Calculated properties

## Sn3Sr5 (space group I4/mcm, No. 140), conduction-band electrons
HSE06 + SOC results
Seebeck coefficient (1e+18 cm⁻³ doping, 300 K): -8 μV/K
Seebeck coefficient (1e+19 cm⁻³ doping, 300 K): -16 μV/K
Seebeck coefficient (1e+20 cm⁻³ doping, 300 K): -49 μV/K
Seebeck coefficient (1e+21 cm⁻³ doping, 300 K): -26 μV/K